Calculated properties

crystal & space group & theory & remark & net spin moment [Bohr magnetons per atom] \\
\hline
In$_{3}$AlN$_{4}$ (indium aluminum nitride) & Cm & DFT-r2SCAN & - & 0.0 \\
cryptomelane Mn$_{6}$KO$_{12}$ & I4/m & DFT-r2SCAN & - & 0.1 \\
Cu$_{2}$SiO$_{3}$ & Cmc2$_{1}$ & DFT-r2SCAN & - & 0.0 \\
Cs6RbP & C2/c & DFT-r2SCAN & the magnetic order is undecided & 0.1 \\
LaOS & Cmce & DFT-r2SCAN & - & 0.0 \\
Y$_{3}$InTe$_{2}$ (yttrium indium telluride) & Immm & r²SCAN+rVV10 & - & 0.0 \\
MnSbSe2Cl & C2/m & DFT-r2SCAN & - & 0.0 \\
Y$_{2}$CTe & P6$_{3}$/mmc & r²SCAN+rVV10 & - & 0.0 \\
intermetallic LaAu & Pnma & DFT-r2SCAN & - & 0.0 \\
schafarzikite (FeSb$_{2}$O$_{4}$) & - & r²SCAN+U & - & 0.0 \\
CoRh2O4 & Fd-3m & DFT-r2SCAN & - & 0.0 \\
Mg4CdS5 & R3m & r²SCAN+rVV10 & - & 0.0 \\